{"formula": "Ca2Mg3La", "sg": "P4/mmm", "case": "(101) surface, 11.1 Å film", "xc": "MACE-MPA-0 (machine-learned potential)", "surface energy per unit area [J m-2]": 0.68}
{"formula": "Sc5CO5(100) surface", "sg": "C2/m", "case": "14.2 Å thin film", "xc": "DFT-r2SCAN", "surface energy per unit area [J m-2]": 2.59}
{"formula": "Pb5Se2Te3(11-20) surface", "sg": "R-3m", "case": "8.9 Å thin film", "xc": "PET-MAD-S 1.6 (machine-learned potential)", "surface energy per unit area [J m-2]": 0.27}
{"formula": "V5Ni", "sg": "Cmmm", "case": "(010) surface, 6.0 Å film", "xc": "DFT-HSE06", "remark": "doubtful: it includes the strain energy of another functional's geometry", "surface energy per unit area [J m-2]": 3.30}
{"formula": "FeRhPdZn(110) surface", "sg": "F-43m", "case": "8.4 Å thin film", "xc": "DFT (LDA)", "remark": "doubtful: it includes the strain energy of another functional's geometry", "surface energy per unit area [J m-2]": 2.04}
{"formula": "Ca2Ag3In2(001) surface", "sg": "C2/m", "case": "6.5 Å thin film", "xc": "PET-MAD-S 1.6 (machine-learned potential)", "surface energy per unit area [J m-2]": 0.87}
{"formula": "Ca2Ag(10-10) surface", "sg": "P-62m", "case": "7.1 Å thin film", "xc": "GAM", "remark": "doubtful: it includes the strain energy of another functional's geometry", "surface energy per unit area [J m-2]": 0.66}
{"formula": "Fe3Pt(100) surface", "sg": "I4/mmm", "case": "5.5 Å thin film", "xc": "MACE-MPA-0 (machine-learned potential)", "surface energy per unit area [J m-2]": 2.14}
{"formula": "HfCo4Ge6", "sg": "I-42m", "case": "(001) surface, 12.8 Å film", "xc": "DFT-r2SCAN", "surface energy per unit area [J m-2]": 1.29}
{"formula": "Ba3Ca", "sg": "P4/mmm", "case": "(110) surface, 16.9 Å film", "xc": "optB88-vdW", "remark": "doubtful: it includes the strain energy of another functional's geometry", "surface energy per unit area [J m-2]": 0.39}
{"formula": "K4BeP2(11-20) surface", "sg": "R-3m", "case": "5.5 Å thin film", "xc": "WC", "remark": "doubtful: it includes the strain energy of another functional's geometry", "surface energy per unit area [J m-2]": 0.33}
{"formula": "Zn2STe(11-20) surface", "sg": "R3m", "case": "6.1 Å thin film", "xc": "PET-OMat-S (machine-learned potential)", "surface energy per unit area [J m-2]": 0.23}
{"formula": "ZnTa2O6", "sg": "P42/mnm", "case": "(100) surface, 9.5 Å film", "xc": "vdW-DF3-opt2", "remark": "doubtful: it includes the strain energy of another functional's geometry", "surface energy per unit area [J m-2]": 1.17}
{"formula": "V2MnRu3(110) surface", "sg": "P4/mmm", "case": "8.5 Å thin film", "xc": "DFT-PBEsol", "remark": "not the ground state", "surface energy per unit area [J m-2]": 2.72}
{"formula": "FeCo2Ni2(11-20) surface", "sg": "R3m", "case": "4.9 Å thin film", "xc": "MACE-MPA-0 (machine-learned potential)", "surface energy per unit area [J m-2]": 2.43}
{"formula": "RhCo2NiAl4", "sg": "R-3m", "case": "(10-10) surface, 5.9 Å film", "xc": "DFT (LDA)", "remark": "doubtful: it includes the strain energy of another functional's geometry", "surface energy per unit area [J m-2]": 2.69}
{"formula": "Ba4PdAu(001) surface", "sg": "C2/c", "case": "9.5 Å thin film", "xc": "HISS", "remark": "doubtful: it includes the strain energy of another functional's geometry", "surface energy per unit area [J m-2]": 0.31}
{"formula": "Cs2Cu2SSe(010) surface", "sg": "Amm2", "case": "5.4 Å thin film", "xc": "DFT-PBEsol", "surface energy per unit area [J m-2]": 0.20}
{"formula": "GdLuO3(001) surface", "sg": "Pnma", "case": "5.6 Å thin film", "xc": "MACE-MPA-0 (machine-learned potential)", "surface energy per unit area [J m-2]": 1.29}
{"formula": "Co5GeSi4(110) surface", "sg": "P4/m", "case": "13.6 Å thin film", "xc": "DFT-HSE06", "remark": "doubtful: it includes the strain energy of another functional's geometry", "surface energy per unit area [J m-2]": 0.80}
{"formula": "TaRuRhGe", "sg": "I-4m2", "case": "(100) surface, 4.0 Å film", "xc": "DFT-r2SCAN", "surface energy per unit area [J m-2]": 2.31}
{"formula": "Ga(010) surface", "sg": "Cmcm", "case": "4.0 Å thin film", "xc": "DFT-HSE06", "remark": "doubtful: it includes the strain energy of another functional's geometry", "surface energy per unit area [J m-2]": 0.73, "expt.": "Ga (Cmce): mean surface energy 0.77 J/m² (293 K)"}
{"formula": "K2IrCl2Br4(001) surface", "sg": "C2/m", "case": "11.7 Å thin film", "xc": "vdW-DF-cx", "remark": "doubtful", "surface energy per unit area [J m-2]": 0.20}
{"formula": "BaMg5Pt2(010) surface", "sg": "Immm", "case": "12.2 Å thin film", "xc": "DFT (LDA)", "remark": "doubtful: it includes the strain energy of another functional's geometry", "surface energy per unit area [J m-2]": 0.83}
{"formula": "Ni5Cu(101) surface", "sg": "P4/mmm", "case": "4.8 Å thin film", "xc": "DFT (LDA)", "remark": "doubtful: it includes the strain energy of another functional's geometry", "surface energy per unit area [J m-2]": 3.24}
{"formula": "TiWB2(010) surface", "sg": "Pmc21", "case": "13.4 Å thin film", "xc": "DFT-PBEsol", "surface energy per unit area [J m-2]": 4.35}
{"formula": "TaV4Mo5(101) surface", "sg": "P4/mmm", "case": "9.0 Å thin film", "xc": "DFT (LDA)", "remark": "doubtful: it includes the strain energy of another functional's geometry", "surface energy per unit area [J m-2]": 3.55}
{"formula": "LiLuS2(001) surface", "sg": "I41/amd", "case": "8.1 Å thin film", "xc": "DFT-HSE06", "surface energy per unit area [J m-2]": 0.55}
{"formula": "CoSeS", "sg": "P213", "case": "(001) surface, 8.3 Å film", "xc": "MACE-MPA-0 (machine-learned potential)", "surface energy per unit area [J m-2]": 0.45}
{"formula": "BaAg2Al2(100) surface", "sg": "P4/nmm", "case": "4.6 Å thin film", "xc": "DFT-r2SCAN", "surface energy per unit area [J m-2]": 0.75}
{"formula": "Pb5Se4Te(001) surface", "sg": "I4/mmm", "case": "15.4 Å thin film", "xc": "DFT-HSE06", "surface energy per unit area [J m-2]": 0.18}
{"formula": "TiNb2Mo3", "sg": "Cmm2", "case": "(010) surface, 11.3 Å film", "xc": "HSE03", "remark": "doubtful: it includes the strain energy of another functional's geometry", "surface energy per unit area [J m-2]": 2.66}